First-principles data

r2SCAN meta-GGA gives the point defect Al_i× in ScAl2 (Cmmm) (72-atom cell) a density of electronic states g(E) within roughly 0.4 eV on either side of the Fermi level of 0.377 states/eV per atom.

HSEsol gives V2W3N5 (P-6m2) a density of electronic states g(E) within roughly 0.4 eV on either side of the Fermi level of 0.316 states/eV per atom.

r2SCAN+rVV10 predicts that TiRu4Al3 (I4/mmm) has a density of electronic states g(E) within roughly 0.4 eV on either side of the Fermi level of 0.655 states/eV per atom.

GGA-PBEsol predicts that the point defect O_i× in IrAgCu2Al4 (P3m1) (32-atom cell) has a density of electronic states g(E) within roughly 0.4 eV on either side of the Fermi level of 0.268 states/eV per atom.

vdW-DF2 gives TaMoS3Te (Imm2) a density of electronic states g(E) within roughly 0.4 eV on either side of the Fermi level of 0.334 states/eV per atom.

GGA-PBEsol gives the point defect Ir_Cu× in Ir2CuZn5 (I4/mmm) (32-atom cell) a density of electronic states g(E) within roughly 0.4 eV on either side of the Fermi level of 0.344 states/eV per atom.

HSE06 hybrid DFT gives AuCu2GaTe4 (I-42m) a density of electronic states g(E) within roughly 0.4 eV on either side of the Fermi level of 0.466 states/eV per atom.

r2SCAN meta-GGA predicts that La2ZnO2 (I4/mmm) has a density of electronic states g(E) within roughly 0.4 eV on either side of the Fermi level of 0.508 states/eV per atom.

HSE06 hybrid DFT predicts that the point defect Sb_Sn in Zr6PdSn2 (P31m) (1 in 6) has a density of electronic states g(E) within roughly 0.4 eV on either side of the Fermi level of 0.663 states/eV per atom.

GGA-PBEsol gives the point defect Pd_Ni (next to 4 Al, 4 Ni, 2 Ru and 4 Ti) in Ti2Ru3Ni2Al3 (P4mm) (1 in 8) a density of electronic states g(E) within roughly 0.4 eV on either side of the Fermi level of 0.417 states/eV per atom.

r2SCAN+rVV10 predicts that Nb substituting for Ta (site 2 of 3) in Ta5Rh (P4/mmm) (1 in 20) has a density of electronic states g(E) within roughly 0.4 eV on either side of the Fermi level of 0.778 states/eV per atom.

HSE06 hybrid DFT gives the point defect Ag_Pt (next to 8 Ni and 4 Pt) in Co2Pt5Ni5 (C2/m) (1 in 15) (remark: doubtful: the cells may be in different spin or electronic states, so their differences needn't come from the stated change) a density of electronic states g(E) within roughly 0.4 eV on either side of the Fermi level of 0.289 states/eV per atom, a spin polarisation in the vicinity of the Fermi level of -24.72 % and a total spin moment per cell of 33.52 μ_B.

r2SCAN meta-GGA gives a neutral Sc vacancy (11-fold site) in Sc5Ga2Si (Fmmm) (32-atom cell) a density of electronic states g(E) within roughly 0.4 eV on either side of the Fermi level of 0.853 states/eV per atom.

GGA-PBEsol gives PtPd3Ni4Si8 (Pm) a density of electronic states g(E) within roughly 0.4 eV on either side of the Fermi level of 0.265 states/eV per atom.

GGA-PBEsol predicts that ordered Ta0.5Nb0.5C (P4/nmm) has a density of electronic states g(E) within roughly 0.4 eV on either side of the Fermi level of 0.334 states/eV per atom.

HSEsol gives the point defect Bi_i× in Ca2Zn2Bi3 (P-1) (28-atom cell) a density of electronic states g(E) within roughly 0.4 eV on either side of the Fermi level of 0.185 states/eV per atom.

optB88-vdW predicts that the point defect V_In× in MgLaZnIn2 (I-4m2) (25-atom cell) has a density of electronic states g(E) within roughly 0.4 eV on either side of the Fermi level of 0.510 states/eV per atom.

GGA-PBEsol predicts that the point defect He_i× in AuInSn (F-43m) (24-atom cell) (remark: doubtful) has a density of electronic states g(E) within roughly 0.4 eV on either side of the Fermi level of 0.310 states/eV per atom.

DFT-LDA predicts that V5RhPt4 (P4/mmm) has a density of electronic states g(E) within roughly 0.4 eV on either side of the Fermi level of 0.836 states/eV per atom.

r2SCAN+SOC predicts that MgAu6Zn5 (C2/m) has a density of electronic states g(E) within roughly 0.4 eV on either side of the Fermi level of 0.233 states/eV per atom.

WC gives the point defect v_V× (site 1 of 4) in ZrTa3V8 (P3m1) (36-atom cell) a density of electronic states g(E) within roughly 0.4 eV on either side of the Fermi level of 1.225 states/eV per atom.

r2SCAN+rVV10 gives PtCu3 (Pm-3m) a density of electronic states g(E) within roughly 0.4 eV on either side of the Fermi level of 0.468 states/eV per atom.

r2SCAN meta-GGA predicts that the point defect Sb_Ge in L12 Fe3Ge (1 in 8) has a density of electronic states g(E) within roughly 0.4 eV on either side of the Fermi level of 0.452 states/eV per atom, a spin polarisation in the vicinity of the Fermi level of -11.83 % and a maximum local spin moment of 2.756 μ_B.

r2SCAN+SOC gives the point defect V_Pt× in NbMo5Pt2 (P-4m2) (32-atom cell) a density of electronic states g(E) within roughly 0.4 eV on either side of the Fermi level of 0.974 states/eV per atom.